Formula, Space group, System, Theory, Cell parameter a [Å], Unit-cell parameter c [Å], Mean distance between the dopant and its 6 nearest neighbours [Å], Volume change per atom [%]
tetragonal Nb3Si2, "P4/mbm, No. 127", "niobium-site zinc (6-fold site), 1 of 18 replaced", r2SCAN meta-GGA, 6.733, 3.497, 2.631, -0.178